First-principles data

Q: What does optB88-vdW//rev-vdW-DF2 give for the reaction Cu(cod)* → Cu(cyclo[CH2CH2CHCHCH2CHCHCH])* + H* on Cu(111) (cod: 1,5-cyclooctadiene) (remark: the same calculation in rev-vdW-DF2 missed its lab check; the barrier may be too low, as DFT didn't follow the whole path)?
A: The activation barrier from the adsorbed reactant is 1.41 eV.